{"compound": "InGa6P7", "space_group": "R3m", "system": "Al substituting for Ga (site 1 of 6), 1 in 18", "method": "B1WC", "theoretical largest gap near EF [eV]": 2.120, "theoretical HOMO-LUMO gap [eV]": 2.120}
{"compound": "Cd4Zn4Se7Te", "space_group": "Pm, monoclinic", "system": "neutral antisite Te on the Cd sublattice (TeCd) (site 2 of 4), 32 atoms per supercell", "method": "HSE06 hybrid DFT", "theoretical largest gap near EF [eV]": 0.846, "theoretical HOMO-LUMO gap [eV]": 0.846}
{"compound": "GaI2", "space_group": "C2/m", "system": "neutral Ga vacancy, 24-atom cell", "method": "HSE06+D3(BJ)", "theoretical largest gap near EF [eV]": 1.541, "theoretical HOMO-LUMO gap [eV]": 0.242, "maximum local spin moment [μ_B]": 0.158}
{"compound": "MgP2", "space_group": "Pna21, orthorhombic", "system": "Te dopant on a P site (TeP) (site 2 of 2), site fraction 1/16", "method": "vdW-DF2", "theoretical largest gap near EF [eV]": 0.801, "theoretical HOMO-LUMO gap [eV]": 0.000}
{"compound": "Be2Zn4SSe5", "space_group": "P3m1, trigonal", "method": "r2SCAN meta-GGA", "theoretical largest gap near EF [eV]": 2.376, "theoretical HOMO-LUMO gap [eV]": 2.376}
{"compound": "tetragonal scheelite BiVO4", "space_group": "I41/a, tetragonal", "method": "RS-DDH", "theoretical largest gap near EF [eV]": 3.353, "theoretical HOMO-LUMO gap [eV]": 3.353}
{"compound": "Tl3Cu3Ta2S8", "space_group": "P1", "system": "As substituting for S (site 1 of 4), 1 in 16", "method": "r2SCAN meta-GGA", "theoretical largest gap near EF [eV]": 1.554, "theoretical HOMO-LUMO gap [eV]": 0.333}
{"compound": "beta-Sr2SiO4", "system": "Re dopant on a Sr site (ReSr) (17-fold site), site fraction 1/16", "method": "HSE06 hybrid DFT", "theoretical largest gap near EF [eV]": 2.351, "theoretical HOMO-LUMO gap [eV]": 2.351, "total magnetic moment per cell [μ_B]": 3}
{"compound": "Na4RuH6", "space_group": "R-3c, rhombohedral", "system": "Fe dopant on a Ru site (FeRu), site fraction 1/4", "method": "DD-PBE0", "theoretical largest gap near EF [eV]": 4.528, "theoretical HOMO-LUMO gap [eV]": 4.528}
{"compound": "Ag6Mo2O7F3Cl", "space_group": "P3m1, trigonal", "system": "N dopant on an O site (NO) (site 2 of 3), site fraction 1/14", "method": "HSE06 hybrid DFT", "theoretical largest gap near EF [eV]": 2.659, "theoretical HOMO-LUMO gap [eV]": 0.000}
{"compound": "Y2I2Cl", "space_group": "C2/m, monoclinic", "system": "Yb dopant on an Y site (YbY) (next to 1 Cl), site fraction 1/12", "method": "rVV10", "theoretical largest gap near EF [eV]": 0.485, "theoretical HOMO-LUMO gap [eV]": 0.000}
{"compound": "β-Al2TiO5", "space_group": "Cmcm", "method": "RS-DDH", "theoretical largest gap near EF [eV]": 5.702, "theoretical HOMO-LUMO gap [eV]": 5.702}